DFT results

Task: estimate the r2SCAN+D3(BJ) result for PtTaS2Te2 in P3m1.
Answer: crystallographic density Dx 8.354 g/cm^3, mean nearest-neighbour distance 2.552 Å, unit-cell parameter a 3.658 Å, length of lattice vector c 11.93 Å and average Pt-site bond length (3 nearest neighbors) 2.449 Å

Q: What does MACE-MPA-0 (machine-learned potential) give for tetragonal Pt₂CoNi₉ in P4/mmm?
A: The lowest Γ-point phonon frequency excluding acoustic modes (imaginary reported as negative) is 83.62 cm-1.

Q: What does hybrid DFT (HSE06) give for rhombohedral ordered Zr₀.₅Ti₀.₅PdSi in R3m?
A: The computed lowest direct band-gap energy E_dir is 1.692 eV, the G_Hill is 63.73 GPa, the Hill Young's modulus EH is 168.4 GPa, the elastic stiffness coefficient c11 is 258.3 GPa, the elastic stiffness coefficient c12 is 112.4 GPa and the elastic stiffness coefficient c13 is 100.7 GPa.

Task: estimate the DFT (LDA) result for orthorhombic ordered CdSe₀.₂₅Te₀.₂₅S₀.₅ in Amm2 (under biaxial strain of -0.8% in the (100) plane).
Answer: strain energy 0.927 meV/atom and mean in-plane stress σ∥ (positive = tensile) -0.678 GPa

Q: What does PET-MAD-S 1.6 (machine-learned potential) give for orthorhombic Ti₃MoAl₂ in Cmmm (under biaxial strain of -1.5% in the (100) plane)?
A: The strain energy is 5.605 meV/atom and the mean in-plane stress σ∥ (positive = tensile) is -3.893 GPa.

Task: estimate the DFT (PBEsol) result for Rb2NaNF6 in Fm-3m.
Answer: volume 14 Å^3/atom

Q: What does r2SCAN+rVV10 give for monoclinic Mo₃VSe₄Te₄ in Pm (-3% uniaxial deformation along [010])?
A: The unit-cell parameter a is 5.983 Å, the lattice parameter b is 3.329 Å, the length of lattice vector c is 13.83 Å, the crystallographic density Dx is 7.026 g/cm^3, the mean nearest-neighbour distance is 2.569 Å and the minimum distance from Te to its nearest neighbors is 2.690 Å.

Task: estimate the SevenNet-0 (machine-learned potential) result for Pd6NiAl2 in Fmmm (remark: doubtful: it relaxed to a cell whose proportions differ from the given one's by over 8%).
Answer: G_Hill 28.68 GPa, Hill Young's modulus EH 81.02 GPa, Hill-averaged Poisson ratio 0.412, longitudinal sound speed in the polycrystalline material 4.479 km/s, transverse acoustic velocity vT in polycrystalline form 1.728 km/s and Debye temperature from elastic constants 239.6 K

Q: What does MS1 give for tetragonal Ti₂MoPt in P4/mmm?
A: The volume is 16 Å^3/atom.

Task: estimate the optB88-vdW result for Fe5CoNi in Cm.
Answer: net spin moment 2.2 μB/atom

Q: What does PET-OMat-S (machine-learned potential) give for orthorhombic FePtNi₃ in Imm2?
A: The volume is 12 Å^3/atom.

Q: What does DFT (PBEsol) give for monoclinic KSiN₅O₂ in P2₁/c?
A: The average Si-site bond length (3 nearest neighbors) is 1.784 Å.